DFT results

Crystal & Space group & Functional & Cell volume per atom [Å^3/atom] \\
\hline
Y$_3$ZrIr$_4$ & P4/mmm, tetragonal & DFT-r2SCAN & 19.5 \\
AuO & C2/m, monoclinic & vdW-DF-C09 & 14.0 \\